DFT results

1. WAs₂ [#12], +3% strain applied along the [010] axis: HSE volume per atom 17.0 Å^3/atom